ScHfZnIn (110) surface in No. 99, d_slab = 8.9 Å by DFT-r2SCAN => surface energy 1.36 J/m²
BeAg2SnS4 in I-42m, (100) surface, 13.1 Å film by DFT-HSE06 => surface energy 0.70 J/m²
Na2Cu2CrTe4 (010) surface in No. 12, d_slab = 7.9 Å by DFT-PBEsol => surface energy 0.48 J/m²
Rb3AuI2 (100) surface in No. 139, d_slab = 7.6 Å by DFT-r2SCAN => surface energy 0.20 J/m²
Ru5Rh (010) surface in No. 8, d_slab = 6.7 Å by PET-OMat-S (machine-learned potential) => surface energy 3.13 J/m²
MoP2 (100) surface in No. 36, d_slab = 6.2 Å by MS-PBEl (remark: doubtful: it includes the strain energy of another functional's geometry) => surface energy 2.32 J/m²
Sc3IrGa2Al3 (10-10) surface in No. 189, d_slab = 23.0 Å by DFT-PBEsol => surface energy 1.79 J/m²
MgSnSi2O6 (001) surface in No. 15, d_slab = 10.3 Å by DFT-r2SCAN => surface energy 0.77 J/m²
TaMn (110) surface in No. 221, d_slab = 10.7 Å by optB88-vdW (remark: doubtful: it includes the strain energy of another functional's geometry) => surface energy 3.19 J/m²
B2 VRu in Pm-3m, (110) surface, 8.4 Å film by rVV10 (remark: doubtful: it includes the strain energy of another functional's geometry) => surface energy 2.48 J/m²
BaSrIrGa (11-20) surface in No. 160, d_slab = 6.5 Å by DFT-HSE06 (remark: doubtful: it includes the strain energy of another functional's geometry) => surface energy 0.61 J/m²
InAl2AsSb2 (100) surface in No. 44, d_slab = 10.8 Å by PBEsol+D3 (remark: doubtful: it includes the strain energy of another functional's geometry) => surface energy 0.77 J/m²